1. Be₃LaP₃ in Pnma, no. 62: r2SCAN meta-GGA elastic constant C11 179 GPa, elastic constant C12 29.2 GPa, elastic constant C13 39.4 GPa, elastic constant C22 213 GPa, elastic constant C23 58.5 GPa, elastic constant C33 156 GPa